First-principles data

## a free-standing (-111) film of 6 cation layers cut from monoclinic (P21/c) HfO2, bare, doped with 2 Dy for Hf and 1 O vacancy per 44 Å² cell, dopants in the outermost cation layer
LDA on r2SCAN+rVV10 geometries results
remark: not checked against measurements
solution energy (taking up bixbyite Dy2O3 and giving off monoclinic HfO2): -0.423 eV per Dy
change in E_vac(dopant side) − E_vac(far side) due to doping: -1.05 eV